* Bi2ZnB2O7 (bismuth zinc oxyborate) [Pba2], structure from r2SCAN with the rVV10 vdW correction: DFT-r2SCAN (remark: of the electrons alone, at long wavelengths) refractive index 2.07, birefringence 0.0674